DFT results

Formula; Symmetry; System; Functional; Result
La2PtAu; Amm2; 197Au Mössbauer spectrum; DFT-r2SCAN; "Au quadrupole splitting 1.86 mm/s; electric field gradient (EFG) Vzz at gold nuclei 17.3 ×10²¹ V/m²; quadrupole asymmetry parameter for gold 0.28"
C11H21AuCl4N2; Cmc21; gold-197 Mössbauer spectra; r2SCAN+rVV10; "Au quadrupole splitting 0.84 mm/s; electric field gradient (EFG) Vzz at gold nuclei 7.94 ×10²¹ V/m²; quadrupole asymmetry parameter for gold 0.06"
AgAuCl6Cs2; I4/mmm; gold-197 Mössbauer spectra; r2SCAN+rVV10; "Au quadrupole splitting -0.50 mm/s; electric field gradient (EFG) Vzz at gold nuclei -4.67 ×10²¹ V/m²; quadrupole asymmetry parameter for gold 0.00"
Hf4IrPd3; Pm; iridium-193 Mössbauer spectra; DFT-r2SCAN; "Ir quadrupole splitting 4.01 mm/s; electric field gradient (EFG) Vzz at iridium nuclei 26.0 ×10²¹ V/m²; quadrupole asymmetry parameter for iridium 0.12"